Q: What does DFT (PBEsol) give for Ni4Cd3Ge3 in P2/m?
A: The average DOS within approximately ±0.2 eV of the Fermi level is 0.353 states/eV per atom, the Hill-averaged shear modulus G$_H$ is 55.81 GPa and the Hill Young's modulus E$_H$ is 147.2 GPa.

Q: What does AM05 give for LiPtF$_6$ (lithium platinum fluoride) in R$\bar{3}$, #148 (+0.5% uniaxial strain along [0001])?
A: The average DOS within approximately ±0.2 eV of the Fermi level is 0.935 states/eV per atom.

Q: What does DFT (PBE) give for a 2D sheet of SnSb$_2$Te$_4$ (+3% biaxial strain in its plane)?
A: The calculated lowest direct bandgap is 0.754 eV.

Q: What does SevenNet-l3i5 (machine-learned potential) give for Mg3CdCo2Te6 in Pm?
A: The Hill-averaged shear modulus G$_H$ is 8.58 GPa, the Hill Young's modulus E$_H$ is 23.71 GPa, the Poisson's ratio from the Hill-averaged bulk and shear moduli is 0.382, the longitudinal wave velocity of the polycrystalline aggregate is 3.047 km s⁻¹, the polycrystalline transverse sound velocity is 1.331 km s⁻¹ and the Θ$_D$ (elastic) is 143.2 K.

Q: What does DFT-LDA give for TaNb$_3$P$_4$ (tantalum niobium phosphide) in C2, #5 (-0.5% uniaxial strain along [100])?
A: The strain energy E$_s$ is 0.493 meV per atom and the σ (uniaxial, tension positive) is -2.010 GPa.

Task: estimate the DFT (PBEsol) result for Ga$_5$As$_2$Sb$_3$ in R3m, #160 (-1% biaxial strain in the (0001) plane).
Answer: volume 25.8 Å³/atom

Q: What does RPBE give for cubic perovskite ZnKF$_3$ in Pm$\bar{3}$m, #221?
A: The electron band mass is 0.45 m_e.

Q: What does revTPSS give for Ga3AlP4 in R3m (+2.4% biaxial strain in the (0001) plane, other dimensions held)?
A: The harmonic average of the effective mass of holes over crystal directions is 0.252 m_e.

Task: estimate the PET-OMAD-S (machine-learned potential) result for BaGe (barium germanide) in Cmcm, #63.
Answer: E$_f$ -0.61 eV atom⁻¹

Q: What does LAK give for sarcopside-type Ni$_3$P$_2$O$_8$ (+1% uniaxial strain along [010])?
A: The maximum local spin moment is 1.740 μB.

Task: estimate the DFT (PBEsol) result for Ti2SnO6 in C222 (remark: doubtful).
Answer: harmonic average of the effective mass of holes over crystal directions 2.748 m_e

Q: What does DFT (PBEsol) give for TiCr$_3$O$_6$ (titanium chromium oxide) in R3, #146 (+2% uniaxial strain along [1-100])?
A: The a is 4.952 Å, the c lattice constant is 13.71 Å, the volumetric mass density is 5.199 g cm⁻³, the ⟨d$_{NN}$⟩ is 1.950 Å, the minimum first-shell distance around Cr is 1.944 Å and the largest Cr–ligand distance in the first coordination shell is 2.021 Å.